Computed values

Mg3YCu8 in No. 8, neutral copper vacancy (VCu) (site 2 of 4), 36-atom cell by DFT-r2SCAN → average outward displacement of the defect's nearest neighbors -0.025 Å, maximum atomic displacement in the host lattice 0.045 Å
MgAgZn2 in I4/mmm, Ga substituting for Zn, 1 in 16 by DFT-HSE06 → substitution energy 0.08 eV
LaAl3S6 in No. 146 by DFT-r2SCAN (remark: doubtful: the cell and its end members may not have kept one structure) → ΔE_mix vs. R-3c La2S3 and R-3c Al2S3 90.00 meV atom⁻¹
NbSiSe in P4/nmm, sheet, 2 layers by r2SCAN+D3(BJ) → cleavage energy 0.55 J m-2
Tl2Cu2SnSe4 in Fmm2, neutral Tl-on-Sn antisite, 36-atom cell by AK13 → calculated largest energy gap near the Fermi level 0.709 eV, calculated energy separation between the highest filled and lowest empty states 0.000 eV
yttrium monosilicide in No. 11 by DFT-r2SCAN → elastic Debye temperature θD 467.1 K
TlHfS2F in P21/m, neutral S vacancy (2-fold site), 30-atom cell, from the pure elements by DFT-r2SCAN → defect formation energy 4.15 eV
CsCdVCl6 in No. 149, neutral interstitial xenon atom (Xe_{i}), 27-atom cell by DFT (LDA) → total spin magnetic moment of the cell 6 Bohr magnetons, maximum local spin moment 1.769 Bohr magnetons
Be2Re in P63/mmc, (10-10) surface, 7.5 Å film by PBEsol+SOC (remark: doubtful: it includes the strain energy of another functional's geometry) → E_surf 3.94 J m-2
cadmium diarsenide in No. 98, niobium incorporated on the cadmium sublattice (NbCd), 1 in 8 by DD-RSH-CAM (remark: doubtful: the moment doesn't fit the electron count, so bands are partly filled on this k-mesh) → calculated energy separation between the highest filled and lowest empty states 0.000 eV, total spin magnetic moment of the cell 2 Bohr magnetons, maximum local spin moment 1.403 Bohr magnetons
wurtzite boron phosphide, (10-10) face, 8.3 Å film by HSE06@PBE → calculated Eg 1.50 eV [measured: bulk BP (F-43m): band gap = 2.1 eV (indirect)]
NiCu5Al6 in Cmmm, (010) surface, 12.3 Å film by DFT-r2SCAN → mean distance to the closest neighbouring atom 2.516 Å, height difference between the highest and lowest nuclei in the film 10.70 Å, shortest interatomic distance 2.460 Å